First-principles data

Compound & Symmetry & Case & Theory & Atomic volume [Å3/atom] \\
\hline
Mo3WO12 & P1 & -3% biaxial strain in the (001) plane & GGA-PBEsol & 13 \\
Ni5GeAs & P4/mmm & - & LAK & 13 \\
NaH2I & P21/m & - & r²SCAN+D3(BJ) & 23 \\
AlRh$_{2}$Si$_{2}$ & P$\bar{3}$m1 & - & r²SCAN+rVV10 & 14 \\